With SevenNet-0 (machine-learned potential), we obtain for GaNO4 in #82 a formation energy of -0.60 eV/atom.
With optB88-vdW, we obtain for Au4In4Sn3Sb in #6 (remark: doubtful: it includes the strain energy of another functional's geometry) a formation energy of -0.07 eV/atom.
With PET-MAD-S 1.6 (machine-learned potential), we obtain for Pt2GeSi in P21/m a formation energy of -0.58 eV/atom.
Calculations on HfZrSe2Te2 in #10 with r2SCAN meta-GGA (remark: doubtful: it includes the strain energy of another functional's geometry) yield a formation energy of -1.29 eV/atom.
Calculations on Ti2GaAl in #123 with DFT (PBE) yield a formation energy of -0.44 eV/atom.
Calculations on AlIn5As4Sb2 in #21 with SevenNet-l3i5 (machine-learned potential) yield a formation energy of -0.23 eV/atom.
Calculations on HfMoO5 in #26 with r2SCAN meta-GGA yield a formation energy of -2.56 eV/atom.
With DFT (PBEsol), we obtain for Bi2O2Te in #139 a formation energy of -0.95 eV/atom.
With DFT (PBEsol), we obtain for Zn3SeTe2 in Cm a formation energy of -0.46 eV/atom.
Calculations on ZrWN2 in P-6 with MACE-MPA-0 (machine-learned potential) yield a formation energy of -0.78 eV/atom.
With DFT (PBE), we obtain for Cd6TeSSe4 in #8 a formation energy of -0.58 eV/atom.
Calculations on BaSrTi2O6 in #44 with revPBE yield a formation energy of -2.95 eV/atom.
Calculations on Hf4S7O in #1 with DFT (PBEsol) yield a formation energy of -1.76 eV/atom.
With DFT-LDA, we obtain for AlIn2GaAs3P in #8 a formation energy of -0.30 eV/atom.
Calculations on HfTiN2 in #59 with DFT (PBE) yield a formation energy of -1.66 eV/atom.
Calculations on GaAlB4N6 in #156 with DFT (PBE) yield a formation energy of -0.73 eV/atom.